r²SCAN+rVV10 on r²SCAN geometries predicts that (111) cleavage through a layer of substitutional Sb on Si sites in CoSi<sub>2</sub> (Fm-3m) (fluorite-type structure, 2.05 Sb per nm² or 1 per 4 primitive cells of the plane, neutral cell, cut between atomic planes 1.53 Å apart, with Si outermost on both sides) (remark: not checked against measurements) has an E<sub>seg</sub> per Sb atom (bulk → relaxed cleavage surface, negative values weaken cohesion) of -2.30 eV, a relative shift of the relaxed separation work from the pure-crystal value of -19.6 % and a relaxed W<sub>sep</sub> (total for the two surfaces) of 3.09 J/m2.